Task: estimate the HSE06 on r2SCAN geometries result for a Zn atom (bonded to 4 O; 2.28 Å from the defect) at interstitial H (charge -1; as a hydroxyl; nearest metals Zn at 2.3 Å, Zn at 2.4 Å, Ga at 2.4 Å, Zn at 2.7 Å and Zn at 2.9 Å) in amorphous In-Ga-Zn-O (In:Ga:Zn = 1:3:6) (remark: such values missed their lab check; a learned potential made the glass; metals trap two of the electrons, and in HSE06 such forms are almost never as stable as charge +1).
Answer: electric quadrupole interaction constant C_Q(⁶⁷Zn) -21.9 MHz

Q: What does r2SCAN give for a Zn atom (bonded to 4 O; 3.43 Å from the defect) at an O vacancy holding one H (charge +1; as H on metal; the missing O was bonded to 1 Ga and 2 Zn; nearest metals Ga at 1.7 Å, Zn at 1.9 Å, Zn at 2.9 Å, Ga at 3.4 Å and Zn at 3.4 Å) in amorphous In-Ga-Zn-O (In:Ga:Zn = 1:1:4) (remark: such values missed their lab check; a learned potential made the glass; the sign means little, as η is near 1)?
A: The electric quadrupole interaction constant C_Q(⁶⁷Zn) is 23.0 MHz and the electric field gradient asymmetry parameter is 0.93.

Task: estimate the HSE06 on r2SCAN geometries result for a Zn atom (bonded to 4 O; 3.86 Å from the defect) at an O vacancy (charge 0; the missing O was bonded to 2 In and 1 Zn; nearest metals Zn at 1.7 Å, In at 1.7 Å, In at 2.1 Å, In at 3.2 Å and In at 3.4 Å) in a-InZnO (In:Zn = 1:1) (remark: such values missed their lab check; a learned potential made the glass).
Answer: electric quadrupole interaction constant C_Q(⁶⁷Zn) 31.9 MHz

Task: estimate the r2SCAN with semicore states result for a Zn atom (bonded to 4 O at 1.92 to 2.04 Å) in amorphous InGaZnO$_{4}$ cooled from the melt at 270 K/ps (quenched sample no. 6, free of defects) (remark: such values missed their lab check; a learned potential made the glass).
Answer: electric quadrupole interaction constant C_Q(⁶⁷Zn) 30.4 MHz

Task: estimate the HSE06 on r2SCAN geometries result for a Zn atom (bonded to 4 O; 3.37 Å from the defect) at interstitial H (charge -1; as a hydroxyl; nearest metals Ga at 2.3 Å, Zn at 2.4 Å, Zn at 2.5 Å, Zn at 2.5 Å and In at 3.1 Å) in amorphous In-Ga-Zn oxide (In:Ga:Zn = 1:1:2) (remark: such values missed their lab check; a learned potential made the glass; it may ionize in a larger cell; metals trap two of the electrons, and in HSE06 such forms are almost never as stable as charge +1).
Answer: electric quadrupole interaction constant C_Q(⁶⁷Zn) -19.4 MHz

Q: What does HSE06 on r2SCAN geometries give for a Zn atom (bonded to 5 O; 3.96 Å from the defect) at interstitial H (charge +1; as a hydroxyl; nearest metals Zn at 2.5 Å, Zn at 2.5 Å, Zn at 2.5 Å, Zn at 2.6 Å and Zn at 2.7 Å) in a-InZnO (In:Zn = 1:5) (remark: such values missed their lab check; a learned potential made the glass)?
A: The electric quadrupole interaction constant C_Q(⁶⁷Zn) is 17.7 MHz.

Task: estimate the LAK on r2SCAN geometries result for a Zn atom (bonded to 5 O; to 4 O without the defect; 2.26 Å from the defect) at interstitial H (charge -1; as a hydroxyl; nearest metals Zn at 2.3 Å, Ga at 2.4 Å, Zn at 2.9 Å, In at 2.9 Å and Ga at 3.0 Å) in amorphous In-Ga-Zn-O (In:Ga:Zn = 1:2:1) (remark: such values missed their lab check; a learned potential made the glass; metals trap two of the electrons, and in HSE06 such forms are almost never as stable as charge +1; includes a lasting rearrangement of the glass).
Answer: electric quadrupole interaction constant C_Q(⁶⁷Zn) 33.2 MHz

Task: estimate the r2SCAN result for a Zn atom (bonded to 4 O; 3.98 Å from the defect) (the higher in coupling of 2 such) at interstitial H (charge +1; as a hydroxyl; nearest metals Zn at 2.3 Å, In at 2.6 Å, In at 2.8 Å, In at 2.9 Å and Zn at 3.2 Å) in amorphous In-Zn oxide (In:Zn = 1:2) (remark: such values missed their lab check; a learned potential made the glass).
Answer: electric quadrupole interaction constant C_Q(⁶⁷Zn) 31.9 MHz and electric field gradient asymmetry parameter 0.68

Task: estimate the LAK on r2SCAN geometries result for a Zn atom (bonded to 4 O; 3.24 Å from the defect) at interstitial H (charge -1; as H on metal; nearest metals Zn at 1.7 Å, Zn at 1.7 Å, Zn at 2.5 Å, Zn at 2.7 Å and Zn at 2.8 Å) in a-InZnO (In:Zn = 1:3) (remark: such values missed their lab check; a learned potential made the glass; usually not the lowest form at this charge).
Answer: electric quadrupole interaction constant C_Q(⁶⁷Zn) 25.6 MHz

Q: What does HSE06 on r2SCAN geometries give for a Zn atom (bonded to 5 O; 3.99 Å from the defect) at an O vacancy holding one H (charge -1; as H on metal; the missing O was bonded to 2 Ga and 2 Zn; nearest metals Ga at 1.3 Å, Zn at 1.8 Å, Zn at 2.1 Å, Zn at 3.2 Å and Zn at 3.4 Å) in a-GaZnO (Ga:Zn = 1:1) (remark: such values missed their lab check; a learned potential made the glass; metals trap two of the electrons, and in HSE06 such forms are almost never as stable as charge +1)?
A: The electric quadrupole interaction constant C_Q(⁶⁷Zn) is 15.6 MHz.

Q: What does r2SCAN with semicore states give for a Zn atom (bonded to 4 O at 1.93 to 2.00 Å) (the higher in coupling of 2 such) in amorphous In-Ga-Zn-O (In:Ga:Zn = 4:2:3) (quenched sample no. 3, free of defects) (remark: such values missed their lab check; a learned potential made the glass)?
A: The electric quadrupole interaction constant C_Q(⁶⁷Zn) is 13.2 MHz.

Task: estimate the r2SCAN result for a Zn atom (bonded to 5 O; 2.34 Å from the defect) at interstitial H (charge +1; as a hydroxyl; nearest metals Zn at 2.3 Å, Zn at 2.3 Å, In at 2.6 Å, Ga at 2.8 Å and In at 3.0 Å) in amorphous In-Ga-Zn-O (In:Ga:Zn = 2:1:1) (remark: such values missed their lab check; a learned potential made the glass).
Answer: electric quadrupole interaction constant C_Q(⁶⁷Zn) 8.9 MHz and electric field gradient asymmetry parameter 0.56

Q: What does LAK on r2SCAN geometries give for a Zn atom (bonded to 4 O; 2.56 Å from the defect) at interstitial H (charge +1; as a hydroxyl; nearest metals Ga at 2.4 Å, Zn at 2.5 Å, Zn at 2.5 Å, Zn at 2.6 Å and Zn at 2.8 Å) in a-GaZnO (Ga:Zn = 1:2) (remark: such values missed their lab check; a learned potential made the glass; includes a lasting rearrangement of the glass)?
A: The electric quadrupole interaction constant C_Q(⁶⁷Zn) is 19.8 MHz.

Q: What does HSE06 on r2SCAN geometries give for a Zn atom (bonded to 4 O at 1.97 to 2.05 Å) (the lower in coupling of 2 such) in amorphous In-Ga-Zn oxide (In:Ga:Zn = 5:1:6) (defect-free, quenched sample 1) (remark: such values missed their lab check; a learned potential made the glass)?
A: The electric quadrupole interaction constant C_Q(⁶⁷Zn) is -19.2 MHz.

Task: estimate the r2SCAN with semicore states result for a Zn atom (bonded to 5 O at 1.99 to 2.26 Å) in amorphous In-Ga-Zn oxide (In:Ga:Zn = 2:1:2) (defect-free, quenched sample 3) (remark: such values missed their lab check; a learned potential made the glass).
Answer: electric quadrupole interaction constant C_Q(⁶⁷Zn) -6.4 MHz

Task: estimate the HSE06 on r2SCAN geometries result for a Zn atom (bonded to 5 O at 1.99 to 2.32 Å) in amorphous In-Ga-Zn-O (In:Ga:Zn = 1:4:1) (quenched sample no. 1, free of defects) (remark: such values missed their lab check; a learned potential made the glass).
Answer: electric quadrupole interaction constant C_Q(⁶⁷Zn) -12.1 MHz

Q: What does r2SCAN with semicore states give for a Zn atom (bonded to 4 O at 1.90 to 2.08 Å) in amorphous In-Ga-Zn-O (In:Ga:Zn = 3:2:1) (quenched sample no. 1, free of defects) (remark: such values missed their lab check; a learned potential made the glass)?
A: The electric quadrupole interaction constant C_Q(⁶⁷Zn) is 21.2 MHz.

Q: What does LAK on r2SCAN geometries give for a Zn atom (bonded to 4 O; 3.04 Å from the defect) at interstitial H (charge -1; as H on metal; nearest metals Zn at 1.7 Å, In at 1.8 Å, Zn at 3.0 Å, In at 3.2 Å and In at 3.3 Å) in amorphous In-Zn oxide (In:Zn = 2:1) (remark: such values missed their lab check; a learned potential made the glass; usually not the lowest form at this charge; the sign means little, as η is near 1)?
A: The electric quadrupole interaction constant C_Q(⁶⁷Zn) is 25.5 MHz.

Q: What does r2SCAN give for a Zn atom (bonded to 4 O; to 5 O without the defect; 2.59 Å from the defect) at an O vacancy (charge 0; the missing O was bonded to 2 In, 1 Ga and 1 Zn; nearest metals In at 1.4 Å, Ga at 1.6 Å, In at 2.5 Å, Zn at 2.6 Å and Ga at 3.7 Å) in amorphous In-Ga-Zn oxide (In:Ga:Zn = 1:3:2) (remark: such values missed their lab check; a learned potential made the glass)?
A: The electric quadrupole interaction constant C_Q(⁶⁷Zn) is 25.9 MHz and the electric field gradient asymmetry parameter is 0.32.

Q: What does r2SCAN give for a Zn atom (bonded to 5 O; 3.75 Å from the defect) at an O vacancy holding one H (charge +1; as H on metal; the missing O was bonded to 2 In and 1 Zn; nearest metals In at 1.9 Å, In at 2.2 Å, Zn at 3.0 Å, Ga at 3.2 Å and In at 3.7 Å) in amorphous In-Ga-Zn-O (In:Ga:Zn = 3:1:1) (remark: such values missed their lab check; a learned potential made the glass; includes a lasting rearrangement of the glass)?
A: The electric quadrupole interaction constant C_Q(⁶⁷Zn) is -26.9 MHz and the electric field gradient asymmetry parameter is 0.50.

Task: estimate the r2SCAN result for a Zn atom (bonded to 4 O; 2.72 Å from the defect) at interstitial H (charge -1; as a hydroxyl; nearest metals Zn at 2.4 Å, Zn at 2.4 Å, Zn at 2.6 Å, Zn at 2.6 Å and Zn at 2.7 Å) in amorphous Ga-Zn oxide (Ga:Zn = 1:5) (remark: such values missed their lab check; a learned potential made the glass; metals trap two of the electrons, and in HSE06 such forms are almost never as stable as charge +1; includes a lasting rearrangement of the glass).
Answer: electric quadrupole interaction constant C_Q(⁶⁷Zn) 17.4 MHz and electric field gradient asymmetry parameter 0.30